Simulation summary

- In2TeSe (P-6m2, no. 187): strained cells' levels (r2SCAN, without spin-orbit coupling) deformation potential constant for holes 2.7 eV
- niobium palladium selenide Nb2Pd3Se8 (Pbam, no. 55): r2SCAN's bands fitted to HSE06's (with spin-orbit coupling) input bandgap (HSE06+SOC) 1.00 eV
- SbAsSe3 (P2_1/c, no. 14): G₀W₀@r2SCAN electron energy at the onset of rapid impact ionization from G0W0 5.08 eV, fast impact ionisation onset E_onset for holes (G₀W₀) 3.7 eV, one-shot GW lifetime of electrons 15 eV above the bottom of the conduction band 0.50 fs, calculated G₀W₀ QP energy gap taken as input to the ionization rates 1.89 eV
- Fe8Co2Ga intermetallic (C2/m, no. 12): r2SCAN+DMFT at 600 K with a fixed double counting, paramagnetic, with an assumed rate for phonons DMFT resistivity at 600 K 98 μΩ·cm, DMFT Seebeck coefficient at 600 K -1.6 μV K⁻¹